Task: estimate the the Bethe-Salpeter equation (on r2SCAN's bands) result for Cs₃RhClF₅ [C2/m].
Answer: ΔEST 583.8 meV, Eb^BSE (lowest singlet exciton) 3.821 eV and energy difference ΔE between the first non-dark singlet state and the lowest singlet state 3109 meV

Q: What does the Bethe-Salpeter equation (on r2SCAN's bands) give for Rb2ZnH4 [Pnma]?
A: The ΔEST is 275.0 meV, the Eb^BSE (lowest singlet exciton) is 0.962 eV, the energy of the first bright exciton relative to the lowest singlet exciton is 85 meV and the energy difference ΔE between the first non-dark singlet state and the lowest singlet state is 52 meV.

Q: What does the Bethe-Salpeter equation (on r2SCAN's bands) give for SrGaH₅ [Pnma]?
A: The ΔEST is 239.5 meV, the Eb^BSE (lowest singlet exciton) is 0.771 eV and the energy difference ΔE between the first non-dark singlet state and the lowest singlet state is 8 meV.

Task: estimate the the Bethe-Salpeter equation (on r2SCAN's bands) result for ordered NaI₀.₆Br₀.₄ [Immm].
Answer: ΔEST 22.0 meV, Eb^BSE (lowest singlet exciton) 0.440 eV and energy of the first bright exciton relative to the lowest singlet exciton 0.000 meV